Calculated properties

## CuAu3ZnGa [No. 11]
r2SCAN results
worst-axis resistivity scaling figure of merit ρ0 × λ: 14.0 ×10⁻¹⁶ Ω m²

## Nb4InGeC2 [P-6m2]
r2SCAN results
worst-axis resistivity scaling figure of merit ρ0 × λ: 34.1 ×10⁻¹⁶ Ω m²

## FeCu3Zn4 [No. 123]
r2SCAN results
worst-axis resistivity scaling figure of merit ρ0 × λ: 13.4 ×10⁻¹⁶ Ω m²

## CoRh6Ir [No. 123]
r2SCAN results
worst-axis resistivity scaling figure of merit ρ0 × λ: 7.91 ×10⁻¹⁶ Ω m²

## Ca2Zn6Ge3 [No. 189]
r2SCAN results
worst-axis resistivity scaling figure of merit ρ0 × λ: 59.6 ×10⁻¹⁶ Ω m²

## LaPd2PtSi [No. 107]
r2SCAN results
worst-axis resistivity scaling figure of merit ρ0 × λ: 17.7 ×10⁻¹⁶ Ω m²

## Pd3InSn2 [P21/m]
r2SCAN results
worst-axis resistivity scaling figure of merit ρ0 × λ: 43.6 ×10⁻¹⁶ Ω m²

## Mg6PtGa2 [No. 189]
r2SCAN results
worst-axis resistivity scaling figure of merit ρ0 × λ: 15.1 ×10⁻¹⁶ Ω m²

## Ca2MnCu3Ge4 [No. 115]
r2SCAN results
worst-axis resistivity scaling figure of merit ρ0 × λ: 29.6 ×10⁻¹⁶ Ω m²
current spin polarization: 28 %

## YCoB [No. 129]
r2SCAN+rVV10 results
worst-axis resistivity scaling figure of merit ρ0 × λ: 17.1 ×10⁻¹⁶ Ω m²

## PdAg2S [No. 63]
r2SCAN results
worst-axis resistivity scaling figure of merit ρ0 × λ: 169 ×10⁻¹⁶ Ω m²

## Au8Zn2Si [No. 8]
r2SCAN results
worst-axis resistivity scaling figure of merit ρ0 × λ: 24.0 ×10⁻¹⁶ Ω m²

## Sc2MnFe3 [No. 194]
r2SCAN results
worst-axis resistivity scaling figure of merit ρ0 × λ: 36.9 ×10⁻¹⁶ Ω m²

## Ni2Cu [I4/mmm]
r2SCAN results
worst-axis resistivity scaling figure of merit ρ0 × λ: 13.6 ×10⁻¹⁶ Ω m²

## NbWSi4 [No. 12]
r2SCAN results
worst-axis resistivity scaling figure of merit ρ0 × λ: 27.8 ×10⁻¹⁶ Ω m²

## SrCaNi4Si2 [No. 187]
r2SCAN results
worst-axis resistivity scaling figure of merit ρ0 × λ: 73.2 ×10⁻¹⁶ Ω m²